Simulation summary

With a mean-field microkinetic model on optB88-vdW//rev-vdW-DF2 (worse than guessing on published processes), we obtain for the Rh(C2H4)2(acac)/purge/NH3/purge cycle for thermal ALD of Rh on Rh(211) (doses: 10 Pa for 2 s then 100 Pa for 10 s, with 5 s purges, acac: acetylacetonate) (remark: this model missed its lab check; every site acts as a step edge in the model; the model has no sink for the precursor's carbon, so any that stays limits growth; no sign that the precursor is stable; saturation is unsure, as dense layers rebuild the surface) an upper temperature limit of the ALD window (scanned from 50 to 400 °C) of 400 °C.
Calculations on the reaction Ti(NH2)CpCl3* → TiCpCl3* + NH2* on N/Ti-terminated TiN(100) with rev-vdW-DF2 yield a breaking Ti-N bond distance at the TS of 3.36 Å, an absolute value of the transition-state imaginary frequency, frozen slab of 134 cm^-1, a net QTAIM charge on the adsorbate in the transition state of -1.37 e and an E_ZPE(TS) − E_ZPE(IS) of -0.04 eV.
With LAK on r2SCAN geometries, we obtain for an O atom (bonded to 2 In and 1 Zn; 3.20 Å from the defect) at an O vacancy (charge +2; the missing O was bonded to 2 In, 1 Ga and 1 Zn; nearest metals Zn at 2.5 Å, In at 2.5 Å, Ga at 2.7 Å, In at 2.8 Å and Zn at 3.1 Å) in amorphous InGaZnO4 (remark: such values missed their lab check; a learned potential made the glass) a ¹⁷O quadrupolar coupling constant C_Q of 5.07 MHz.
With ωB97M-V/SMD//B3LYP-D4 with 12 explicit outer waters, we obtain for the reaction [Ge(C4H4O6)(OH)2(H2O)] + H2O ⇌ [Ge(C4H4O6)(OH)3(H2O)]⁻ + H⁺ in aqueous solution (ligand, in any protonation state: L-tartrate) (remark: this method missed its lab check; the method's mean absolute error on like measurements is 1.6 log units) an ionisation constant pKa at 25 °C of 0.5 and a standard Gibbs free energy of reaction at 25 °C of 2.7 kJ mol⁻¹.
Calculations on an O atom (neighbours Zn at 1.93 Å (which has 4 O), Zn at 1.94 Å (4 O), Zn at 1.97 Å (4 O)) in amorphous ternary oxide containing indium and zinc in a mole ratio of 1 to 1 (pristine, quenched model 1, 1 eV broadening, energies calibrated against the measured ZnO peak) with r2SCAN with a full core hole (remark: not checked against measurements; a learned potential made the glass) yield a peak absorption cross section at the oxygen K edge (1st peak out of 2) of 1.12 Mb and a cross section at the 2nd of 2 maxima in the O K-edge NEXAFS of 0.53 Mb.
With B2GP-PLYP-D3(BJ)//ωB97X-D3(BJ), we obtain for the fragmentation of an isolated ZrO(OH) molecule into ZrO⁻ and OH upon electron attachment (remark: not checked against measurements) a thermochemical onset at 0 K of 4.09 eV.
Calculations on Tl-1212 TlSr2CaCu2O7 (r2SCAN-optimized geometry) with HSE06 + Boltzmann transport with a constant mean free path (remark: the same calculation in r2SCAN missed its lab check; a component's sign depends on the scattering that is assumed; so anisotropic that a polycrystal's value can lie far from the mean; numerically unsure, as it hardly conducts in one direction) yield an initial slope dρ_H/dB of the ordinary Hall resistivity for B ∥ a at 295 K (negative if electron-like) of -25.2 ×10⁻¹⁰ m³/C, a low-field ordinary Hall coefficient RH at 295 K for B ∥ c of -0.498 ×10⁻¹⁰ m³/C and an orientation-averaged normal Hall coefficient at 295 K (low field, negative for n-type conduction) of -17.0 ×10⁻¹⁰ m³/C.
With RPBE on r2SCAN geometries, we obtain for Ag migration by the interstitial mechanism in Zr (space group P63/mmc) (remark: not checked against measurements; activation energies built on it missed their lab check) a diffusion barrier along [001] of 0.21 eV and a 3D migration barrier of 0.22 eV.
Calculations on an O atom (bonded to 1 In, 1 Ga and 1 Zn; to 1 In, 2 Ga and 1 Zn without the defect; 3.87 Å from the defect) at an O vacancy (charge +2; the missing O was bonded to 1 In, 1 Ga and 1 Zn; nearest metals In at 2.2 Å, Ga at 2.5 Å, Zn at 2.7 Å, Zn at 3.0 Å and Ga at 3.8 Å) in amorphous In-Ga-Zn oxide (In:Ga:Zn = 1:3:2) with HSE06 on r2SCAN geometries (remark: such values missed their lab check; a learned potential made the glass; includes a lasting rearrangement of the glass) yield a ¹⁷O quadrupolar coupling constant C_Q of 2.99 MHz.
Calculations on the gas-phase dissociation TiCp(NMe2)⁺ (rearranged) → Ti(NMe2)⁺ + Cp with ωB97M-V//ωB97X-D3(BJ) (remark: not checked against measurements) yield a dissociation energy (T = 0 K) of 4.56 eV.
Calculations on the reaction H* + H* → H2(g) (recombinative desorption) at the two atoms of one dimer (Si-H and Si-H) on otherwise clean Si(001)-2×1 with one Ge atom substituted at the nearest equivalent top-layer site that is not bonded to the site (surface cell area 2.36 nm²) with RPBE//r2SCAN+rVV10 (remark: r2SCAN+rVV10 missed its lab check on barriers) yield an activation barrier of 2.31 eV and a reverse reaction barrier relative to the adsorbed product state of 0.65 eV.
With r2SCAN, we obtain for a manganese-for-silicon substitution (MnSi) in β-Si3N4 (space group P6_3/m) (defect charge -2, spin magnetic moment 5 μB) an on-site force constant of Mn along the softest direction of 14.5 eV/Å², a middle eigenvalue of the on-site force-constant matrix of Mn of 16.4 eV/Å² and an on-site force constant of Mn along the stiffest direction of 20.0 eV/Å².
With ωB97M-V/SMD//B3LYP-D4, we obtain for the third transition state in the aqueous cleavage of the Si-H bond of Si(OH)3-H by F⁻ (3 further explicit waters, etchant at 1 mol/L, associative path; at this point: H transfer) an IAO atomic charge at the Si centre of 1.96 e and a leaving H atom charge (IAO) of -0.45 e.
With HSE06, we obtain for h-Al2Ti (crystal structure from r2SCAN, cell edges a, c, b in order of increasing length) a (ρ₀λ)_a, constant mean free path of 14.9 ×10⁻¹⁶ Ω m², a resistivity–mean free path product for transport along b, constant-λ approximation of 19.2 ×10⁻¹⁶ Ω m², a c-axis ρ₀λ figure of merit in the constant-mean-free-path approximation of 24.3 ×10⁻¹⁶ Ω m² and a resistivity times electron mean free path (same λ for all states, from the directional mean of the conductivity) of 18.7 ×10⁻¹⁶ Ω m².
With HSE06, we obtain for Pb on Si's site in α-quartz SiO2 (space group P3221) (remark: a charge may not be stable) an emission bandwidth at room temperature for hole capture by a center of charge -1 of 0.82 eV.
With r2SCAN-D4//ωB97X-D3(BJ), we obtain for the gas-phase dissociative ionization e⁻ + ReO2(NH2) → ReO(NH2) + O⁺ + 2 e⁻ (remark: not checked against measurements) a thermochemical onset at 0 K of 21.16 eV.
Calculations on SiGe (F-43m) with C on 1.56% of the Ge sites (3.7×10²⁰ cm⁻³) (ordered alloy, periodic array of neutral dopants, at the undoped r2SCAN lattice, no spin-orbit coupling) with LAK on r2SCAN geometries (remark: not checked against measurements) yield a doped-to-undoped conduction band velocity ratio at the filling level for one electron per dopant, corrected for supercell band folding of 0.95, a spectral weight retained by the unfolded CB at the energy that one electron per dopant would fill it to of 78 %, a C character of the CB (at EF for 1 e⁻ per dopant) of 3.4 % and a site-projected conduction-band weight (replaced atom, before doping, at the level reached with one electron per dopant) of 0.8 %.
With HSE06, we obtain for a selenium-for-nitrogen substitution (SeN) in aluminum nitride (AlN) (lowest-energy structure taken separately for each charge) (remark: not checked against measurements) an Ω_rel for q = +1 with EF at the valence-band maximum of 15.6 Å3, a relaxation volume at charge +1, Fermi level at the bottom of the conduction band of 22.6 Å3, a strain derivative of the defect formation energy, dE_f/dε, for biaxial tension in the (001) plane, q = +1, EF at the VBM of -215 meV/% and a formation energy change per unit tensile strain under [100] uniaxial stress, q = +1, EF at the valence band maximum of -76 meV/%.
With r2SCAN-D4/SMD//B3LYP-D4, we obtain for neutral hydrolysis of the Si–N bond in SiH3-NHSiH3 (a cluster model of H-rich nitride or polysilazane) in aqueous solution (associative route in pure H₂O, 3 explicit waters in addition to the reactants) (remark: this method missed its lab check; a structure keeps a stray imaginary mode) a Gibbs energy of the third transition state relative to the separated reactants (Si-N breaks and Si-O breaks, 25 °C) of 86.5 kJ/mol.
With r2SCAN+rVV10, we obtain for a Cl atom (in Cl3Ge; bonded to Ge, and to Si of the surface) of reacted GeCl4 (split into Cl3Ge (on Co and Si) and Cl (on Co and Si)) on CoSi2(111) without adsorbates, its outer trilayer consisting of one Co plane between two Si planes (adsorbed at a surface density of 0.91 × 10¹⁴ per cm²) (remark: other products may be lower) a bond length d(Cl-Ge) of 2.61 Å, a Cl–Si bond length to the surface of 2.22 Å and a height above the topmost non-hydrogen atom of the adsorbate-free surface of 2.1 Å.
Calculations on wurtzite GaN with 8.33% Y on the cation sublattice (film orientation (0001), -2% biaxial strain, Ga44Y4N48 simulation cell, one quasi-random structure) with PBEsol (remark: not checked against measurements) yield an electromechanical coupling coefficient k_t² of 1.5 %.
Calculations on a magnesium-for-molybdenum substitution (MgMo) in 2H-MoSe2 with DD-RSH-CAM yield an acceptor ionization energy (1-/0) of 0.26 eV, a charge-state transition level (1-/0) under the CBM of 1.12 eV, a charge-state transition level (2-/1-) referenced to the VBM of 1.00 eV and a charge-state transition level (2-/1-) under the CBM of 0.38 eV.
With PBEsol, we obtain for the L12 Al3Sc(111) / CsCl-type IrAl(110) junction (stack order bottom → top, 5:12 coincidence-lattice match, strained by at most 1.8%, twist angle 19° between consecutive crystals' close-packed rows) (remark: the same calculation in r2SCAN missed its lab check; an idealized interface; a layer is distorted or partly rebuilt) a work of adhesion between Al3Sc (bottom) and IrAl (top) of 2.78 J/m2.
Calculations on Al on Y's site next to Si on Y's site in cubic Y2O3 (space group Ia-3) (charge -1, C1 symmetry, local vibrational mode: the highest of 5 found about its light atoms) with PBEsol at r2SCAN's lattice (remark: its lab check passed, but had no case like this; the structure may be metastable in r2SCAN) yield a harmonic vibrational frequency of 676 cm^-1.
With PBE0-D3(BJ)//ωB97X-D3(BJ), we obtain for the gas-phase dissociative electron attachment e⁻ + PtMe3(OH) → PtMe3 + OH⁻ (remark: not checked against measurements) a thermochemical onset at 0 K of 1.41 eV.
Calculations on BCl3 adsorbed on Si(110), with one H on each top Si atom (1.25 nm² cell, gas at 10 Pa) with transition-state theory on r2SCAN+rVV10 (remark: not checked against measurements) yield a log10 of the equilibrium site occupancy (fraction of sites) by the intact molecule at 250 °C, neglecting reactions of -9.4.
Calculations on an adlayer of RhCp on Si-terminated MnP-type RhSi(011) (axes b < a < c) (1.58 nm² surface supercell) with optB88-vdW//rev-vdW-DF2 (remark: not checked against measurements; the surface itself rearranges) yield an adlayer formation energy per adsorbate at 4.4/nm², with bulk Rh, gaseous CH4 and gaseous H2 as reference states of 5.07 eV.
With r2SCAN, we obtain for an extra Al atom in amorphous SiOₓ with x = 1.5 (charge state q = 0, lowest-energy site per supercell, averaged over supercells) (remark: the glass is a bond-switching model) a N↑ − N↓ of 1 Bohr magnetons.
Calculations on tungsten at an interstitial site (W(i)) in tantalum nitride (TaN) (space group P-6m2) with r2SCAN yield a net Bader charge of tungsten of -0.20 e, an atomic magnetic moment of tungsten of 0.0 Bohr magnetons, a V_rel of 27.3 Å3, a d_min(W-N) of 2.06 Å and a d_min(W-Ta) of 2.35 Å.
With r2SCAN+rVV10, we obtain for the reaction H(g) + H* → H2(g) (abstraction by a radical) at a surface Si atom on H/Si(001)-(2×1) with one subsurface C atom under the active site (surface cell area 2.36 nm²) (remark: this method missed its lab check on barriers; no saddle was found) an activation barrier from the start of the path of 0.00 eV and an overall activation energy, largest rise from any state to a later one, with desorption included of 0.03 eV.
Calculations on a free-standing (011) film of 8 cation layers cut from monoclinic (P21/c) HfO2 (with 5 H2O taken up on each face per 37 Å² cell) with r2SCAN+rVV10 (remark: this method missed its lab check) yield a surface energy per unit area (mean of both faces, relative to the crystal and free H2O at 0 K) of -0.8 J/m2 and an adsorption energy per H2O relative to the bare film (negative if favorable) of -1.302 eV.
With scalar-relativistic r2SCAN, we obtain for a single gas-phase pair of neutral Ne and Tl atoms (lowest state found, φ defined by V(r) = (Z_1Z_2e²/4πε_0r)φ(r)) (remark: not checked against measurements; lacks spin-orbit coupling, which matters here) a screening function of the repulsive pair potential at 2.6 Å of 2.68e-05, a screening function of the repulsive pair potential at 2.8 Å of 8.3e-06 and a screening function of the repulsive pair potential at 3 Å of -1.57e-07.